{"compound": "silicon carbide", "space_group": "P6_3mc, #186", "system": "struck Si lattice atom, 4H, [0 1 -1 0.21] PKA from one of the symmetry-inequivalent sites, CN = 4 (C), 192-atom box, 0 K, E_PKA = 24.8 eV, 68° off a NN direction, impact parameter b = 1.7 Å for Si at 2.6 Å downrange, single run", "method": "HSE06 on r2SCAN geometries", "remark": "not checked against measurements", "maximum potential energy along the trajectory relative to the perfect crystal [eV]": 21.94}
{"compound": "silicon nitride", "system": "struck N lattice atom, β-Si3N4 lattice, site on a triad axis, 3-fold coordinated by Si, cell size 182 atoms, temperature 0 K, knock-on misaligned from [0001] by ca. 3° and aimed 87° off a bonded neighbour, N atom at a lateral offset of 0.1 Å and a forward distance of 2.9 Å, one event with 17.2 eV imparted to the struck atom", "method": "r²SCAN", "remark": "not checked against measurements", "maximum potential energy along the trajectory relative to the perfect crystal [eV]": 15.13}
{"compound": "Si", "space_group": "Fd-3m", "system": "recoiling Si atom, bonded to 4 Si, 144-atom cell at 0 K, kicked about 3° off [311], 32° from pointing at a bonded neighbour, on a line that passes 1.2 Å from the Si atom 2.0 Å ahead, one trajectory after a recoil of 11.9 eV", "method": "HSE06 on r2SCAN geometries", "remark": "not checked against measurements", "maximum potential energy along the trajectory relative to the perfect crystal [eV]": 11.10}
{"compound": "alumina", "system": "struck Al lattice atom, corundum lattice, primary knock-on atom with 6 bonds to O, 190-atom simulation cell at 0 K, initial velocity along [1 -0.81 -0.19 -0.49], 39° off the direction of a bond partner, impact parameter 0.7 Å for the Al atom 3.1 Å ahead, one run at a recoil energy of 56.3 eV", "method": "r²SCAN", "remark": "not checked against measurements", "maximum potential energy along the trajectory relative to the perfect crystal [eV]": 38.43}